According to GGA-PBEsol, Pt6PdCoSi2Ge2 (P1, #1) (2/2 SL) has a mean interatomic distance between silicon and its 7 nearest neighbouring atoms of 2.452 angstrom.